Task: estimate the RS-DDH result for tetragonal Cs₂GaH₄F (P4/mmm) (on the lattice of Cs2AlH4F).
Answer: calculated band gap 3.07 eV

Q: What does DFT (LDA) give for Ba6Ni5O15 (R32) (remark: doubtful: the gap is so narrow that the bands may be crossed or inverted)?
A: The calculated band gap is 0.09 eV.

Task: estimate the DFT-r2SCAN result for rhombohedral ordered In₀.₇₅Ga₀.₂₅N (R3̄m) (at 7.5 GPa).
Answer: calculated band gap 1.05 eV

Q: What does DFT-HSE06 give for triclinic Zr₁₀MnW (P1̄)?
A: The calculated band gap is 0.00 eV.

Task: estimate the DFT-HSE06 result for monoclinic Cd₃S₂Se (C2/c).
Answer: calculated band gap 0.74 eV

Task: estimate the DFT-PBEsol result for tetragonal HfCo₆Sn (P4/mmm).
Answer: calculated band gap 0.00 eV

Task: estimate the DFT-r2SCAN result for tetragonal Y₂RuZnC (P4/mmm) (+1% biaxial strain in the (100) plane).
Answer: calculated band gap 0.00 eV

Q: What does DFT-r2SCAN give for tetragonal PrMo₂Si₂C (P4/mmm) (remark: 4f levels left out)?
A: The calculated band gap is 0.00 eV.

Task: estimate the DFT-HSE06 result for InGaAs2 (P4/mmm).
Answer: calculated band gap 0.00 eV
In the lab, Ga0.5In0.5As (alloy, F-43m) shows a band gap of 0.75 eV.

Q: What does DFT-r2SCAN give for Si5C (Fmmm)?
A: The calculated band gap is 0.00 eV.

Q: What does GW (G₀W₀@PBE) give for SnGeO4 (Cmmm)?
A: The calculated band gap is 2.56 eV.

Q: What does RS-DDH give for brookite TiO₂ (+3.6% shear strain between [001] and [100])?
A: The calculated band gap is 3.69 eV.
Experiment gives unstrained TiO2 (brookite, Pbca) a band gap of 3.0 eV.